Computed values

gaseous Hf(NMe2)3(NEtMe) (name: tris(dimethylamido)(ethylmethylamido)hafnium) was studied in ωB97M-V//ωB97X-D3(BJ) (remark: not checked against measurements), where its vertical ionization energy equals 7.52 eV and its adiabatic IP equals 6.92 eV. gaseous Ta(OMe)4 (name: tetramethoxotantalum) was studied in B2GP-PLYP-D3(BJ)//ωB97X-D3(BJ) (remark: not checked against measurements), where its vertical ionization energy equals 6.31 eV, its adiabatic IP equals 4.31 eV, its vertical electron affinity (VEA) equals 0.32 eV, its adiabatic electron affinity (AEA) equals 0.67 eV and its VDE of the anion equals 1.06 eV. gaseous InBr3(thf) (name: tribromo(tetrahydrofuran)indium) was studied in r2SCAN-D4//ωB97X-D3(BJ) (remark: not checked against measurements), where its vertical ionization energy equals 9.33 eV, its adiabatic IP equals 9.08 eV, its vertical electron affinity (VEA) equals 0.44 eV, its adiabatic electron affinity (AEA) equals 1.69 eV and its VDE of the anion equals 2.59 eV. gaseous MoMeF4 (name: tetrafluoro(methyl)molybdenum) was studied in CCSD(T)//ωB97X-D3(BJ) (remark: not checked against measurements), where its vertical ionization energy equals 9.62 eV, its vertical electron affinity (VEA) equals 1.96 eV, its adiabatic electron affinity (AEA) equals 2.85 eV and its VDE of the anion equals 3.47 eV.